Computed values

1. Hf1 N5 Nb4 (Immm), pressurized to 10 GPa: DFT (PBE) density of states within about 0.2 eV of the Fermi energy 0.339 states/eV per atom
2. Hf3 Mo1 Si4 (Pm): SCAN density of states within about 0.2 eV of the Fermi energy 0.369 states/eV per atom, spin polarization near E_F -5.68 %, maximum spin magnetic moment on a single atom 0.646 μB
3. O2 Ru1 (P4₂/mnm): WC density of states within about 0.2 eV of the Fermi energy 0.555 states/eV per atom
4. TaCo2 (Fd-3m): DFT-LDA density of states within about 0.2 eV of the Fermi energy 1.486 states/eV per atom, spin polarization near E_F -3.26 %, maximum spin magnetic moment on a single atom 0.087 μB
5. C15 YIr₂ (Fd3̄m), (001) plane strained biaxially by -1%: DFT (r2SCAN) density of states within about 0.2 eV of the Fermi energy 0.558 states/eV per atom, energy relative to the unstrained structure 3.489 meV per atom, avg. in-plane stress (+ = tension) -3.115 GPa
6. N1 Ti1 W1 (P3m1): rVV10 density of states within about 0.2 eV of the Fermi energy 0.461 states/eV per atom, avg. Fermi velocity v_F 4.980 10⁵ m/s
7. N1 Ta1 (P6₃/mmc), (0001) plane strained biaxially by -3%: r²SCAN+rVV10 density of states within about 0.2 eV of the Fermi energy 0.185 states/eV per atom, avg. Fermi velocity v_F 5.998 10⁵ m/s, energy relative to the unstrained structure 52.38 meV per atom, avg. in-plane stress (+ = tension) -27.45 GPa
8. Zr2Ti2CN3 (R-3m), +1.5% biaxial strain in the (0001) plane: DFT (r2SCAN) density of states within about 0.2 eV of the Fermi energy 0.339 states/eV per atom, energy relative to the unstrained structure 7.075 meV per atom, avg. in-plane stress (+ = tension) 7.088 GPa